DFT results

Compound, Space group, Case, Theory, Remark, Result
Si(100)-(2×1):H with one H per dimer atom, -, "GeH4 adsorbed, supercell area of 1.18 nm²", r²SCAN+rVV10, not checked against measurements, "adsorption energy of the intact molecule, negative when bound -0.19 eV"
Y2CdGe2, P4/mbm, r2SCAN structure, HSE06 + Boltzmann transport with a constant mean free path, the same calculation in r2SCAN missed its lab check; a component's sign depends on the scattering that is assumed, "normal Hall coefficient at 295 K (low field along a, negative for n-type conduction) -2.37 ×10⁻¹⁰ m³/C; low-field ordinary Hall coefficient RH at 295 K for B ∥ c 22.0 ×10⁻¹⁰ m³/C; ordinary ⟨RH⟩ (295 K, B → 0, orientation average) 5.75 ×10⁻¹⁰ m³/C"
reaction chain-C6* → 2 CCC* on Al/Co-terminated CoAl(110), -, chain-C6: a chain of bare carbon atoms, harmonic transition-state theory on r²SCAN+rVV10//rev-vdW-DF2, the same calculation in rev-vdW-DF2 missed its lab check on barriers; the energy of spin polarization is rev-vdW-DF2's; the program warned about an electronic state; the slab's lower magnetic state isn't used, log10 of the reverse reaction rate per site in s⁻¹ at unit coverages and 300 °C -2.2
"SiI2OC(CH3)(CHC(CH3)(O))_ad → acac_ad + SiI2_ad on RhSi(011) (MnP prototype, Si termination, b < a < c)", -, acac: acetylacetonate, harmonic transition-state theory on rev-vdW-DF2, this method missed its lab check on barriers, log10 of the forward rate coefficient in s⁻¹ at 200 °C 0.6; log10 of the forward rate coefficient in s⁻¹ at 300 °C 3.0; log10 of the forward rate coefficient in s⁻¹ at 400 °C 4.7; log10 of the reverse reaction rate per site in s⁻¹ at unit coverages and 300 °C 6.8
amorphous SiO2 with 4.1 OH/nm², -, "reaction [C2H3O2]* + HfI4 → I* + [C2H3O2]HfI3 at a full inhibitor layer of acetic acid (bound by AcOH + OH* → C2H3O2* + H2O; 3.4 per nm²), 10 Pa gas pressure, 1.45 nm² cell", transition-state theory on optB88-vdW//r²SCAN+rVV10, not checked against measurements; one patch of a glass that a learned potential made; the slab has a lower form; with estimated vibrations, "log10 of the net turnover frequency in s⁻¹ at 150 °C, neglecting competing reactions -8.9; log10 of the net turnover frequency in s⁻¹ at 250 °C, neglecting competing reactions -5.0; log10 of the net turnover frequency in s⁻¹ at 350 °C, neglecting competing reactions -4.0"
bare Ru(0001), -, "reaction MoO2Cl2 → MoOCl2* + O* (dissociative adsorption), 1.01 nm² cell", RPBE//r²SCAN+rVV10, r2SCAN+rVV10 missed its lab check on barriers; a higher saddle may lie on the way; the saddle covers only a later part of the step; the saddle may be that of another motion, activation energy from the adsorbed state 0.40 eV; ETS − E(separated reactants) -0.73 eV
bixbyite diindium trioxide, -, "iron-on-indium substitution (FeIn), charge +1, spin 2, on the In site with 6 O at a mean 2.19 Å, about C2 symmetry, nucleus: In with 6 O at 2.17 to 2.21 Å, 3.36 Å from the atom with the most spin, mean of 2 alike", PBEsol on HSE06 geometries, -, ¹¹⁵In nuclear quadrupole coupling constant 159 MHz; spin density integrated over the atom's Voronoi cell 0.004 electrons
Nb4N3, I4/mmm, "dissolved Co, rich limits set by the pure elements or spontaneous vacancies, ignoring other compounds", r²SCAN, not checked against measurements, "Q_int (equilibrium, Nb-rich, from the most stable site) 4.15 eV; Q_int (equilibrium, N-rich, from the most stable site) 5.78 eV"
LiPtGa2, Fm-3m, geometry optimized at the r²SCAN level, r²SCAN, -, ρ₀λ product (constant mean free path approximation) 11.0 ×10⁻¹⁶ Ω m²
ZrO2, Pca21, "P on O's site, on the 4a site with 3 Zr + 1 O neighbours at a mean 2.23 Å", DD-RSH-CAM, -, "nearest-neighbour distance dNN of P (neighbour: Zr), charge -1 2.39 Å; off-centre displacement of the P atom at charge -1 0.64 Å"
indium monoarsenide, F-43m, "Mg substituting for In at the (111) coherent twin boundary, ortho-twin, in the -1 charge state", HSE06 on r²SCAN geometries, not checked against measurements, "dopant segregation energy at the site closest to the fault plane, taken from the side of the polar fault with the lower dopant energy, negative values meaning segregation is favored -0.003 eV"
wurtzite polymorph of Zn0.67Mg0.33O missing 6.25% of its lattice oxygen with the resulting vacancies uncompensated, -, "stress-free, Zn32Mg16O45 SQS supercell, one configuration", r²SCAN+rVV10, -, mass density 4.878 g/cc; effective polar phonon frequency perpendicular to c 424 cm^-1; effective frequency of polar phonons polarised along c 395 cm^-1
MgCu2, Fd-3m, "(111) top surface, current along [10-1], single crystal with fully diffuse surfaces", r²SCAN + a Boltzmann size-effect model, not checked against measurements; its bulk resistivity comes from a calculation that missed its lab check, "ρ(295 K) of a square wire, w = h = 5 nm 16.0 μΩ·cm; ρ(295 K) of a square wire, w = h = 10 nm 10.6 μΩ·cm; ρ(295 K) of a square wire, w = h = 20 nm 7.66 μΩ·cm"
amorphous Si3N4 with 4.3 NH2 and 4.3 NH per nm², -, "H2 adsorbed on a full inhibitor layer of benzotriazole (bound by benzotriazole + NH2* → C6H4N3* + NH3; 3.4 per nm²), 1.16 nm² cell", r²SCAN+rVV10, one patch of a glass that a learned potential made; the slab has a lower form, "change in the cell's dipole moment on adsorption (positive if its positive end points outward) -0.01 e Å; ΔE_ZPE of adsorption 0.05 eV; entropy change on adsorption (harmonic approximation, 250 °C, 1 bar) -74 J/(mol K)"
initially bare (10-10) surface of GaN after replacing 1.0 N per nm² with 3 Cl each, -, "reaction N(surface) + 3/2 Cl2(g) → 3 Cl(surface) + 1/2 N2(g), cell area 0.99 nm²", rev-vdW-DF2//r²SCAN+rVV10, not checked against measurements, "integral reaction energy at this coverage, averaged from zero coverage -5.90 eV"
amorphous form of AlOF, -, "reaction Al* + 3 F* + NH3(g) → Al vacancy + AlF3(NH3)(g) at a top Al atom (originally bonded to 4 F and 2 O), 1.39 nm² cell of a rebuilt version of the surface", rev-vdW-DF2//r²SCAN+rVV10, not checked against measurements; one site of one small amorphous model, overall reaction energy per atom removed 2.97 eV
amorphous Ga-Zn oxide (Ga:Zn = 1:2), -, "Zn atom (bonded to 4 O at 1.92 to 2.04 Å), defect-free, quenched sample 2", LAK on r²SCAN geometries, such values missed their lab check; a learned potential made the glass, ⁶⁷Zn quadrupole coupling C_Q (eQV_zz/h) 19.3 MHz
the gas-phase reaction Zr(CH3O)(MeCp)2(CH3) → Zr(cyclo[C(CH2)CHCHCHCH])(MeCp)(CH3) + CH3OH, -, -, r²SCAN+rVV10//PBE0-D3(BJ), the same calculation in ωB97M-V missed its lab check on main-group barriers; the saddle lies below the separated products, "one-step enthalpy of activation, 298 K 172.8 kJ mol⁻¹"
gas-phase reaction SiH2(NHtBu)2 + HF → SiH2F(NHtBu) + tBuNH2, -, -, ωB97M(2)//PBE0-D3(BJ), not checked against measurements; the barrier from the reactants' complex may be much higher, "Δ‡H (one step, 298 K, from separated reactants) 5.4 kJ mol⁻¹"
H-passivated Ge(001)-(2×1), -, "neutral Sb atom on Ge's site, surface supercell of 1.28 nm²", r²SCAN+rVV10, this method missed its lab check, "segregation energy to the 6th atomic layer from the 9th (negative = energetically favored) -0.05 eV; segregation energy from the ninth atomic layer to the top atomic layer, with that site's H gone to the gas as ½ H2 (negative if favourable) -1.32 eV"
the gas-phase reaction ZnEt2(AsH3) → ZnEt2 + AsH3, -, -, PBE0-D3(BJ), a ligand is only loosely held, "Zn-L bond length in the reactant (L = leaving ligand, bound through As) 3.197 Å; summed Wiberg-Mayer bond order to the departing ligand 0.04; sum of Bader atomic charges over the leaving ligand in the reactant 0.03 e; vertical electronic dissociation energy (unrelaxed fragments) 19 kJ mol⁻¹"
SiH4 adsorbed on the Rh(111) surface with 1.9 preadsorbed acetylacetonate ligands per nm², -, "1.57 nm² cell, acac: acetylacetonate", rev-vdW-DF2, an adsorbed state may be short-lived; it may split as it lands, shortest H–Rh bond length between adsorbate and surface 1.87 Å; largest Si-H bond length inside the adsorbate 1.54 Å
CH2CH(CH)O on Ir(211), -, -, rev-vdW-DF2, this method missed its lab check, E_f [CH4(g)/H2O(g)/H2(g) reference] 2.40 eV
body-centered cubic elemental lithium, -, geometry optimized at the r²SCAN level, r²SCAN, -, ⟨vF⟩ 9.55 ×10⁵ m/s